Computed values

OH-terminated amorphous SiO₂ (4.1 OH nm⁻²), band of the Si-O stretch of OH bonded to Hf and Si (mixed with the bend of OH bonded to Si; one mode per cell) at the reacting site after the step O-H* + HfCl4 → O-HfCl3* + HCl, supercell cross-section 1.5 nm²; GGA-PBEsol (remark: such values missed their lab check in r2SCAN+rVV10; one small patch, and a learned potential made the glass; the product may have lower forms); ω_harm 820 cm^-1
monolayer GeSe (SnS type), initially polar structure relaxed at -2% armchair strain and fixed zigzag cell length; LDA (remark: not checked against measurements); lattice parameter in the armchair direction 3.945 Å; lattice constant along the zigzag (ZZ) axis 3.913 Å; separation of the two outermost atomic planes 2.65 Å; polar metal displacement (armchair direction) 0.178 Å; 2D in-plane polarization P_in 233 pC/m; mean effective charge of a metal cation over its polar off-centre shift 6.3 e
metal-to-metal interface of bcc W(110) with an interfacial O dose of 7 × 10¹⁴ at/cm², bottom-up layer sequence, 0° between close-packed rows; r2SCAN + Landauer transport (remark: this method missed its lab check on sharp joins of pure metals; an idealized interface); area-normalized resistance 0.894 fΩ m²; R̄ 41.7 %; Landauer conductance per unit area 0.4668 ×10¹⁵ S/m²
the gas-phase reaction Al(CH3)BrCl → AlBr + CH3Cl; r2SCAN+rVV10//PBE0-D3(BJ) (remark: the same calculation in ωB97M-V missed its lab check on main-group barriers); activation enthalpy of an individual reaction step at 298 K 410.3 kJ/mol
bare Ru(0001) surface, surface Ru atom (bonded to 9 Ru, and to C of the adsorbate; 0.1 Å above the adsorbate-free surface's top heavy atom) beside reacted Mo(C6H6)2 (split into C12H10Mo (on Ru) and 2 × H (on Ru)), coverage 0.99 × 10¹⁴ cm⁻²; RPBE ΔSCF on r2SCAN+rVV10 geometries (remark: its lab check passed, but had no case like this; other products may be lower); Ru 3d5/2 BE (vs. E_F, one-point calibration to experiment) 279.67 eV; Ru 3d5/2 BE shift from the substrate signal -0.32 eV
diamond cubic Si in Fd-3m, Ni on Si's site, charge +1, spin 1/2, about C3v symmetry, nucleus: Si with 4 Si at 2.35 to 2.36 Å, 5.87 Å from the atom with the most spin, mean of 3 alike; PBEsol on HSE06 geometries (remark: sensitive to the k-mesh); spin-up minus spin-down electron count in the atom's Voronoi cell 0.026 electrons
N dangling bond (backed by two Si) near the interface of Si₃N₄ on Si(001), 4.4 Å into the amorphous Si3N4 from interface 1, total charge 0, reaction: N• + H2 → N-H + H; HSE06 (remark: one path at one site in one model; the products have a lower arrangement; not checked against measurements); formation energy of the final state from the neutral dangling bond and gas-phase H₂ 0.16 eV
SiCl3OC(CH3)(CHC(CH3)(O)) adsorbed on Si-terminated CoSi2(111); rev-vdW-DF2 (remark: this method missed its lab check on binding energies; a lower, chelated state may have been missed); ΔG_ads (harmonic approximation, 200 °C, 10 Pa) 0.29 eV; ΔG_ads (harmonic approximation, 300 °C, 10 Pa) 0.61 eV; ΔG_ads (harmonic approximation, 400 °C, 10 Pa) 0.92 eV
dissociative attachment process e + GeH₂FCl → Cl⁻ + GeH₂F in the gas phase; ωB97M-V//ωB97X-D3(BJ) (remark: not checked against measurements); thermochemical threshold E_th(0 K) 0.59 eV
pair of neutral Ti and Ag atoms in vacuum, Φ = V/V_C, with V_C the bare-nucleus Coulomb repulsion, lowest electronic state found; scalar-relativistic r2SCAN (remark: not checked against measurements); screening function Φ(R = 0.6 Å) 0.0400; screening function Φ(R = 0.7 Å) 0.0262; screening function Φ(R = 0.8 Å) 0.0175
single Al impurity atom in densified SiO₂ glass, q = +1, midgap Fermi level, mean over the most stable site in each supercell; r²SCAN (remark: not checked against measurements; the glass is a bond-switching model); formation energy in the Al-rich limit (bulk Al reference) 0.61 eV; solution energy relative to an isolated Al atom -2.98 eV
production of GeH₃⁻ plus SiCl₃ by dissociative attachment of a free electron to vapor-phase Si(GeH₃)Cl₃; r2SCAN-D4//ωB97X-D3(BJ) (remark: not checked against measurements); thermochemical threshold E_th(0 K) 1.37 eV